Computed values

Ga3Al4As7 (Imm2, no. 44), neutral aluminum vacancy (V_Al) (site 2 of 2), 28-atom cell by LDA (remark: doubtful) => net spin magnetisation per cell 0.338 Bohr magnetons, largest single-site spin moment (m_max) 0.038 Bohr magnetons
LiH2AsOF6 (Imma, no. 74), neutral lithium vacancy (V_Li), 44-atom cell by r²SCAN (remark: doubtful: differences from other cells or methods may come from unequal k-meshes, smearings or other settings) => largest single-site spin moment (m_max) 0.195 Bohr magnetons
(001)-oriented TiVGe surface (P4/nmm, no. 129), 14.0 Å film by MVS => magnetization M 0.22 μB/atom
Ta4AlGe (I422, no. 97), neutral tantalum vacancy (V_Ta), 24-atom cell, from the pure elements by r2SCAN+SOC (remark: doubtful: it includes the strain energy of another functional's geometry) => ΔEf 2.93 eV
Mg4Rh5Zn (P4/mmm, no. 123) by r2SCAN+SOC (remark: doubtful: it includes the strain energy of another functional's geometry) => formation energy from the elements -0.45 eV/atom
BaSr2CaZr2Ti2O12 (R3m, no. 160) by PBEsol => calculated band gap Eg 2.56 eV
Ni3Al8 (C2/m), neutral Ni vacancy (next to 11 Al and 1 Ni), 33-atom cell by HSE06 => density of states within about 0.4 eV of the Fermi energy 0.375 states/eV per atom
AlSiCN (P3m1, no. 156), vanadium-for-silicon substitution, 1 in 18 by TM => net spin magnetisation per cell 1 Bohr magnetons, largest single-site spin moment (m_max) 0.899 Bohr magnetons
La4CSe3 (P2/c, no. 13), neutral selenium vacancy (V_Se) (site 3 of 3), 32-atom cell by HSE06 => density of states within about 0.4 eV of the Fermi energy 0.360 states/eV per atom
Ba2Bi2O2Te3 (C2/m, no. 12) by PBEsol => formation energy from the elements -1.41 eV/atom
(11-20)-oriented InScO3 surface (R3m, no. 160), 3.4 Å film by r²SCAN => surface formation energy 1.15 J m-2
LaNi6Cu6 (C2/m, no. 12), neutral copper vacancy (V_Cu) (site 3 of 3), 26-atom cell, from the pure elements by SevenNet-l3i5 (machine-learned potential) => ΔEf 1.02 eV
TaPd2Zn (P4/mmm) by PBEsol (remark: without LO-TO splitting) => highest Γ-point phonon frequency 211 cm^-1
PdCuSn4 (Fmmm, no. 69) by r2SCAN+D3(BJ)-ATM => density of states within about 0.4 eV of the Fermi energy 0.390 states/eV per atom
Ga2AlBAs4 (Cm) by PET-OMat-S (machine-learned potential) (remark: without LO-TO splitting) => highest Γ-point phonon frequency 582 cm^-1
Zr4Ti2NbN7 (R-3m, no. 166), scandium-for-zirconium substitution (Sc_Zr) (site 2 of 2), 25% Sc by PBEsol => density of states within about 0.4 eV of the Fermi energy 0.354 states/eV per atom